Simulation summary

At the a learned potential, on a structure that it relaxed and DFT didn't level, Ni₂SiO₄ spinel (partner: Pd(001)) shows a MLIP work of adhesion Wad with Pd(001) (MLIP-relaxed structure, no DFT relaxation) of 1.21 J/m2.